Within r2SCAN with spin-orbit coupling, MgLaNaH6 (#143) is found to have a r2SCAN spin splitting at the conduction band minimum of 6 meV, a spin splitting at the top of the valence band with the r2SCAN meta-GGA of 13 meV and a valley splitting at the valence band maximum (r2SCAN) of 13 meV. Within r2SCAN with spin-orbit coupling, IrPSe (Pmn21) is found to have a r2SCAN spin splitting at the conduction band minimum of 122 meV, a spin splitting at the top of the valence band with the r2SCAN meta-GGA of 9 meV and a valley splitting at the valence band maximum (r2SCAN) of 0.000 meV. IrThSb (#216) was studied in r2SCAN with spin-orbit coupling, where its r2SCAN spin splitting at the conduction band minimum equals 0.000 meV, its spin splitting at the top of the valence band with the r2SCAN meta-GGA equals 14 meV, its Rashba coupling strength αR at the bottom of the conduction band in r2SCAN equals 0.00 eV Å and its valley splitting at the valence band maximum (r2SCAN) equals 0.000 meV. Tl3CsTe2 (#156) was studied in r2SCAN with spin-orbit coupling, where its r2SCAN spin splitting at the conduction band minimum equals 0.000 meV, its proportion of spin along one axis at the top of the valence band (r2SCAN meta-GGA) equals 50 %, its spin splitting at the top of the valence band with the r2SCAN meta-GGA equals 64 meV, its Rashba coupling strength αR at the bottom of the conduction band in r2SCAN equals 0.02 eV Å and its Rashba spin-orbit coupling strength at the top of the valence band in r2SCAN equals 1.15 eV Å. vacancy-ordered double perovskite Cs2TeBr6 was studied in r2SCAN with spin-orbit coupling, where its r2SCAN spin splitting at the conduction band minimum equals 0.000 meV, its spin splitting at the top of the valence band with the r2SCAN meta-GGA equals 0.000 meV, its Rashba coupling strength αR at the bottom of the conduction band in r2SCAN equals 0.00 eV Å, its Rashba spin-orbit coupling strength at the top of the valence band in r2SCAN equals 0.00 eV Å and its valley splitting at the valence band maximum (r2SCAN) equals 0.000 meV. Within r2SCAN with spin-orbit coupling, PdK5SbH2 (#123) is found to have a r2SCAN spin splitting at the conduction band minimum of 0.000 meV, a spin splitting at the top of the valence band with the r2SCAN meta-GGA of 0.000 meV, a coefficient of the k-linear term in the conduction-band-edge spin splitting calculated with r2SCAN of 0.00 eV Å, a coefficient of the k-linear term in the valence-band-edge spin splitting calculated with r2SCAN of 0.00 eV Å and a valley splitting at the valence band maximum (r2SCAN) of 0.000 meV. Be3As2 (#122) was studied in r2SCAN with spin-orbit coupling, where its r2SCAN spin splitting at the conduction band minimum equals 0.000 meV, its Rashba coupling strength αR at the bottom of the conduction band in r2SCAN equals 0.00 eV Å and its valley splitting at the valence band maximum (r2SCAN) equals 0.000 meV. Within r2SCAN with spin-orbit coupling, KTl2NbTe4 (I-42m) is found to have a r2SCAN spin splitting at the conduction band minimum of 0.000 meV, a proportion of spin along one axis at the top of the valence band (r2SCAN meta-GGA) of 99 %, a spin splitting at the top of the valence band with the r2SCAN meta-GGA of 9 meV, a coefficient of the k-linear term in the valence-band-edge spin splitting calculated with r2SCAN of 0.40 eV Å and a valley splitting at the valence band maximum (r2SCAN) of 0.000 meV. Lu2H2OI2 (#156) was studied in r2SCAN with spin-orbit coupling, where its r2SCAN spin splitting at the conduction band minimum equals 0.000 meV, its spin splitting at the top of the valence band with the r2SCAN meta-GGA equals 44 meV, its Rashba coupling strength αR at the bottom of the conduction band in r2SCAN equals 0.01 eV Å and its valley splitting at the valence band maximum (r2SCAN) equals 0.000 meV. Within r2SCAN with spin-orbit coupling, InBiPbS3 (#156) is found to have a r2SCAN spin splitting at the conduction band minimum of 218 meV, a spin splitting at the top of the valence band with the r2SCAN meta-GGA of 192 meV and a valley splitting at the valence band maximum (r2SCAN) of 192 meV. 3R-In2ZnS4 was studied in r2SCAN with spin-orbit coupling, where its r2SCAN spin splitting at the conduction band minimum equals 0.000 meV, its spin splitting at the top of the valence band with the r2SCAN meta-GGA equals 0.000 meV, its Rashba coupling strength αR at the bottom of the conduction band in r2SCAN equals 0.01 eV Å, its Rashba spin-orbit coupling strength at the top of the valence band in r2SCAN equals 0.00 eV Å and its valley splitting at the valence band maximum (r2SCAN) equals 0.000 meV. Within r2SCAN with spin-orbit coupling, LiKTe (#129) is found to have a r2SCAN spin splitting at the conduction band minimum of 0.000 meV, a spin splitting at the top of the valence band with the r2SCAN meta-GGA of 0.000 meV, a ΔSO (r2SCAN+SOC) of 0.755 eV, a coefficient of the k-linear term in the conduction-band-edge spin splitting calculated with r2SCAN of 0.00 eV Å and a coefficient of the k-linear term in the valence-band-edge spin splitting calculated with r2SCAN of 0.00 eV Å. Lu3H2O3I (#160) was studied in r2SCAN with spin-orbit coupling, where its r2SCAN spin splitting at the conduction band minimum equals 128 meV, its proportion of spin along one axis at the top of the valence band (r2SCAN meta-GGA) equals 50 %, its spin splitting at the top of the valence band with the r2SCAN meta-GGA equals 0.000 meV, its Rashba spin-orbit coupling strength at the top of the valence band in r2SCAN equals 0.09 eV Å and its valley splitting at the valence band maximum (r2SCAN) equals 0.000 meV. Tl2Se (P31m) was studied in r2SCAN with spin-orbit coupling, where its r2SCAN spin splitting at the conduction band minimum equals 25 meV, its spin splitting at the top of the valence band with the r2SCAN meta-GGA equals 4 meV and its valley splitting at the valence band maximum (r2SCAN) equals 4 meV. Within r2SCAN with spin-orbit coupling, cubic SnCsBr3 is found to have a r2SCAN spin splitting at the conduction band minimum of 0.000 meV, a spin splitting at the top of the valence band with the r2SCAN meta-GGA of 0.000 meV, a Rashba coupling strength αR at the bottom of the conduction band in r2SCAN of 0.00 eV Å, a Rashba spin-orbit coupling strength at the top of the valence band in r2SCAN of 0.00 eV Å and a valley splitting at the valence band maximum (r2SCAN) of 0.000 meV. IrAsSe (#31) was studied in r2SCAN with spin-orbit coupling, where its r2SCAN spin splitting at the conduction band minimum equals 1 meV, its spin splitting at the top of the valence band with the r2SCAN meta-GGA equals 106 meV, its Rashba coupling strength αR at the bottom of the conduction band in r2SCAN equals 0.09 eV Å and its valley splitting at the valence band maximum (r2SCAN) equals 0.000 meV.